The (110) surface of chalcopyrite AgGaS$_2$ (4.0 Å slab) was studied in revPBE, where its ionization energy equals 6.17 eV.